DFT results

1. amorphous InGaZnO4 of low density (4.75 g/cm³), O atom (neighbours Ga at 1.84 Å (which has 4 O), In at 2.12 Å (5 O), In at 2.13 Å (6 O)), defect-free, quenched sample 3, 1 eV broadening, energy scale calibrated to ZnO's measured peak: r2SCAN with a full core hole (remark: not checked against measurements; a learned potential made the glass) O K-edge XAS peak cross-section (1st of 2 peaks) 1.06 Mb, σ_peak (O K-edge, 2nd of 2 peaks) 0.86 Mb